First-principles data

CaGaIrO6 (P-31c) by DFT (r2SCAN) -> resistivity × MFP, worst axis 172 ×10⁻¹⁶ Ω m²
Sc4NiRh2Zn (R-3m) by DFT (r2SCAN) -> resistivity × MFP, worst axis 11.8 ×10⁻¹⁶ Ω m²
La4Te2S3 (Cmce) by r²SCAN+rVV10 -> resistivity × MFP, worst axis 191 ×10⁻¹⁶ Ω m²
BaTi4Te8 (R-3m) by r²SCAN+rVV10 -> resistivity × MFP, worst axis 907 ×10⁻¹⁶ Ω m², transport spin polarization 32 %
Y4MgAl3 (P4/mmm) by DFT (r2SCAN) -> resistivity × MFP, worst axis 23.1 ×10⁻¹⁶ Ω m²
Mg8Pd2Si (C2/m) by DFT (r2SCAN) -> resistivity × MFP, worst axis 19.7 ×10⁻¹⁶ Ω m²
Zr3Ni2RhGa3 (P-62m) by DFT (r2SCAN) -> resistivity × MFP, worst axis 96.7 ×10⁻¹⁶ Ω m²
Ru2NiSi (P4/mmm) by DFT (r2SCAN) -> resistivity × MFP, worst axis 10.6 ×10⁻¹⁶ Ω m²
YPd6P4 (P-6m2) by DFT (r2SCAN) -> resistivity × MFP, worst axis 32.7 ×10⁻¹⁶ Ω m²
Cu2InSi (P21/m) by DFT (r2SCAN) -> resistivity × MFP, worst axis 13.8 ×10⁻¹⁶ Ω m²
ScRhIrSn (I-4m2) by DFT (r2SCAN) -> resistivity × MFP, worst axis 67.9 ×10⁻¹⁶ Ω m²
HgSn3SbP (P21/m) by r²SCAN+rVV10 -> resistivity × MFP, worst axis 37.4 ×10⁻¹⁶ Ω m²